Calculated properties

HSE06 on r2SCAN geometries run on non-crystalline InGaZnO4 formed by cooling at 270 kelvin per picosecond, O atom (bonded to 2 In and 1 Zn; 3.99 Å from the defect) at an O vacancy (charge +2; the missing O was bonded to 1 In, 1 Ga and 1 Zn; nearest metals Zn at 2.1 Å, In at 2.5 Å, Ga at 3.0 Å, Ga at 3.1 Å and Ga at 3.5 Å) (remark: such values missed their lab check; a learned potential made the glass) finished: quadrupole coupling C_Q of ¹⁷O = 5.40 MHz